Calculations on a Hf-site vacancy next to Si substituting for Hf (VHf–SiHf) in ferroelectric orthorhombic HfO2 with DFT (r2SCAN) (remark: the host may rearrange around Si_Hf–v_Hf(0)) yield a metastable (0/-) acceptor level above the valence band of 0.88 eV.